Computed values

Formula; Symmetry; Case; Theory; Bader atomic charge of tantalum in the transition-state configuration [e]; m_Ta at the TS [Bohr magnetons]; Saddle-point relaxation volume [Å^3]; Minimum Ta-N distance at the transition state [Å]; Minimum Ta-Hf distance at the transition state [Å]
HfN (hafnium(III) nitride); Fm-3m, no. 225; Ta interstitial migration; DFT (r2SCAN); 0.96; 0.0; 29.0; 1.88; 2.38